Computed values

Si(111), with one H on each top Si atom, then modified (added HF: 2.6 per nm²), recoil ejection of F from the surface, kick along the outward normal to the F atom, which has 1 F-Si bond to the surface and is outermost, 1.15 nm² cell at 0 K, one trajectory after a recoil of 4.881 eV, the departing fragment being the kicked atoms with any ligands that hung on them, less any that have broken away / r2SCAN molecular dynamics / maximum backward pull on the departing fragment 4.23 eV/Å / elevation gain of the outgoing fragment where the pull-back force peaks 1.37 Å
initially bare amorphous HfO2, then modified (O replaced by 2 Cl: 0.8 per nm²), recoil ejection of HfCl from the surface, kick along the outward normal to the group HfCl as a whole with ligands that it shared with its neighbours, which has 5 Hf-O and 1 Cl-Hf bonds to the surface and whose Hf lies 1.50 Å below the highest atom, 1.19 nm² cell at 0 K, one trajectory after a recoil of 20.46 eV, the departing fragment being the kicked atoms with any ligands that hung on them, less any that have broken away / r2SCAN molecular dynamics (remark: a learned potential made the glass) / maximum backward pull on the departing fragment 6.70 eV/Å / elevation gain of the outgoing fragment where the pull-back force peaks 2.94 Å
initially bare Mo(110), then modified (added N: 4.8 per nm²), recoil ejection of MoN from the surface, kick along the outward normal to the group MoN as a whole with ligands that it shared with its neighbours, which has 10 Mo-Mo, 1 Mo-N and 2 N-Mo bonds to the surface and whose Mo lies 0.94 Å below the highest atom, 0.84 nm² cell at 0 K, one trajectory after a recoil of 10.92 eV, the departing fragment being the kicked atoms with any ligands that hung on them, less any that have broken away / r2SCAN molecular dynamics / maximum backward pull on the departing fragment 5.42 eV/Å / elevation gain of the outgoing fragment where the pull-back force peaks 0.65 Å